GeAs4STe6 (P-3m1)
functional: DFT (r2SCAN)
directionally averaged hole effective mass (harmonic mean): 0.234 m₀

orthorhombic barium gold silver arsenide Ba2AuAgAs2 (No. 38)
functional: DFT (PBEsol)
density of states within about 0.4 eV of the Fermi energy: 0.136 states/eV per atom
maximum zone-centre vibrational frequency of the computational cell: 185.8 cm-1